Calculated properties

formula & space group & functional & energy above hull [meV/atom] & cohesive energy [eV/atom] & density [g/cm³] \\
\hline
α-Zn2V2O7 & C2/c & r2SCAN meta-GGA & 0.0 & 5.17 & 3.95 \\